Crystal, Space group, Case, Method, Remark, Result, measured
(101) Ga3BN20O56 surface, "I-4, tetragonal", -, r²SCAN+rVV10, may be polar, surface energy per unit area 0.26 J/m², -
MgZnO2, Pna21, -, HSE06 hybrid DFT, -, calculated E_gap 3.92 eV, Mg0.5Zn0.5O (alloy): band gap = 4.5 eV (film)
(010) orthorhombic dichromium boride surface, -, -, r2SCAN meta-GGA, -, surface energy per unit area 3.12 J/m², -
Ti-Fe-Ga compound TiFe14Ga, "Cmmm, orthorhombic", neutral iron-site vacancy (VFe), r2SCAN meta-GGA, -, net moment change per monovacancy (ΔM_vac) -2.28 Bohr magnetons, -